Computed values

YScGeSiO₇ (space group P1, No. 1)
functional: DFT (PBE)
ΔH_mix relative to Y₂GeSiO₇ (Cm) and Sc₂GeSiO₇ (Cm): -3.186 meV/atom